Computed values

crystal & theory & remark & (+2/0) transition level standard deviation over sites at the upper edge of the valence band [eV] & s.d. across sites at the valence band maximum of the transition energy level ε(+2/0), with the VBM as the energy zero [eV] \\
\hline
self-trapped holes (a peroxide at charge +2) in amorphous In-Ga-Zn oxide (In:Ga:Zn = 4:2:3) & HSE06 (relaxed in HSE06) & a learned potential made the glass; not checked against measurements, and a related check on crystals missed & 0.17 & 0.14 \\
self-trapped holes (a peroxide at charge +2) in amorphous InGaZnO4 (cooled at 270 K/ps) & HSE06 & a learned potential made the glass; not checked against measurements, and a related check on crystals missed & 0.19 & 0.22 \\